Calculated properties

MoNbSi(001) surface (Pnma, #62) (12.0 Å thick film) was studied in DFT (PBEsol), where its electron work function equals 4.55 eV.
Within HSE06 hybrid DFT, Cu3Si(111) surface (Pm-3m, #221) (6.2 Å thick film) (remark: doubtful) is found to have an electron work function of 4.82 eV.
Ni2SrSb2(100) surface (P4/nmm, #129) (4.5 Å thick film) was studied in r2SCAN meta-GGA, where its electron work function equals 3.80 eV.
Within DFT (PBEsol), Co4Cr(001) surface (I4/m, #87) (6.9 Å thick film) (remark: doubtful) is found to have an electron work function of 4.78 eV.
Hf6NO(11-20) surface (R-3, #148) (11.0 Å thick film) was studied in r2SCAN meta-GGA, where its electron work function equals 3.38 eV.
SnScSr(100) surface (P4/nmm, #129) (11.9 Å thick film) was studied in r2SCAN meta-GGA, where its electron work function equals 3.29 eV.
Within HSE06 hybrid DFT, CuTiZr(100) surface (P4/nmm, #129) (4.6 Å thick film) is found to have an electron work function of 3.54 eV.
Sc4GaC2Bi(11-20) surface (P-6m2, #187) (8.4 Å thick film) was studied in DFT-LDA, where its electron work function equals 3.18 eV.
Within DFT-LDA, the (10-10) surface of Os2B3 (P63/mmc) (5.1 Å film) is found to have an electron work function of 5.49 eV.
Within DFT (PBEsol), a (001) film of LaRhAl2 (about 11 Å thick (on the ordered crystal's own axes), with In for the outermost Al) is found to have an electron work function of 3.94 eV.
Within HSE06 hybrid DFT, a (101) film of Pt4Ag (about 10 Å thick ({531} on the underlying cubic axes)) is found to have an electron work function of 5.10 eV.
Within r2SCAN meta-GGA, Al4CuIr3(110) surface (P4/mmm, #123) (10.5 Å thick film) is found to have an electron work function of 5.04 eV.
InAg2Au(10-10) surface (P-3m1, #164) (13.1 Å thick film) was studied in DFT (PBEsol), where its electron work function equals 4.36 eV.
Ga4YSr(100) surface (I-4m2, #119) (8.4 Å thick film) was studied in r2SCAN+SOC, where its electron work function equals 3.68 eV.
Within DFT (PBEsol), a (110) film of TiTaMn (about 11 Å thick, with Hf for the outermost Mn) is found to have an electron work function of 4.25 eV.
The (110) surface of Mg5In4Al (P4/mmm) (8.9 Å film) was studied in r2SCAN meta-GGA, where its electron work function equals 3.94 eV.
Within DFT-LDA, InIr(100) surface (C2/m, #12) (17.4 Å thick film) (remark: doubtful: the cells may differ in a second way, such as a distortion that only some of them made, so their differences needn't come from the stated change) is found to have an electron work function of 4.56 eV.
Within r2SCAN+D3(BJ), Ti2NAs(11-20) surface (R3m, #160) (7.8 Å thick film) is found to have an electron work function of 4.22 eV.
Within HSE06 hybrid DFT, MnHf2B2(101) surface (P4/mbm, #127) (8.7 Å thick film) (remark: doubtful) is found to have an electron work function of 3.55 eV.
Zn3Zr2(100) surface (Fdd2, #43) (9.3 Å thick film) was studied in r2SCAN meta-GGA, where its electron work function equals 3.76 eV.
A freestanding sheet of VP2S6 (R3, #146) (1-layer) was studied in DFT-LDA, where its electron work function equals 5.65 eV.
Within r2SCAN meta-GGA, the (110) surface of ZrRuSb (F-43m) (15.5 Å film) is found to have an electron work function of 3.91 eV.
Within r2SCAN meta-GGA, ordered Zr0.6Ti0.4N(010) surface (Immm, #71) (6.7 Å thick film) is found to have an electron work function of 2.27 eV.
The (001) surface of HfMn4P2 (P42/mnm) (9.0 Å film) was studied in r2SCAN meta-GGA, where its electron work function equals 4.42 eV.